Crystal & Case & Theory & Remark & Result \\
\hline
gas-phase ion-pair formation e⁻ + Co(C2Me2)(CO)2(NO) → Co(C2Me2)(CO)(NO)⁻ + CO⁺ + e⁻ & C2Me2: 2-butyne & ωB97M-V//ωB97X-D3(BJ) & not checked against measurements; the double hybrid and the other functionals disagree; spin-contaminated & Eth (thermochemical, 0 K) 14.15 eV \\
hydroxylated m-HfO2(-111) with terminal and bridging OH coverages of 2.3 and 2.3 nm⁻² & C atom (in C12H29N3Ta; bonded to 2 H, N and C; one of 4 alike) of the adsorbed product of the step O-H* + Ta(NtBu)(NEt2)3 → O-Ta(NtBu)(NEt2)2* + HNEt2, adsorption density 0.76 nm⁻² & r2SCAN ΔSCF on r2SCAN+rVV10 geometries & its lab check passed, but had no case like this; the product may have lower forms & EB(C 1s) (adsorbate-free surface E_vac = 0, calibrated to one experimental line) 290.38 eV \\
amorphous Ga-Zn mixed oxide with a molar Ga-to-Zn ratio of 5:1 & Ga atom (bonded to 4 O; 3.90 Å from the defect) at an O vacancy holding one H (charge -1; as H on metal; the missing O was bonded to 3 Ga; nearest metals Ga at 1.5 Å, Ga at 1.5 Å, Ga at 1.8 Å, Ga at 3.3 Å and Ga at 3.5 Å) & DFT-r2SCAN & such values missed their lab check; a learned potential made the glass; metals trap two of the electrons & ⁷¹Ga quadrupolar coupling constant C_Q -13.0 MHz; quadrupolar asymmetry parameter ηQ 0.55 \\
OH-bearing amorphous InGaZnO4 in reconstructed form, with HF added at 6.9 per nm² & recoil ejection of GaF2 from the surface, single trajectory, recoil energy 11.92 eV, whole GaF2 group kicked along the outward surface normal, 2 Ga–O bonds to the surface, group's Ga atom 1.08 Å below the topmost atom, 1.16 nm² cell, 0 K & r2SCAN molecular dynamics & a learned potential made the glass & F_restoring on GaF2 at t = 151.3 fs 0.21 eV/Å \\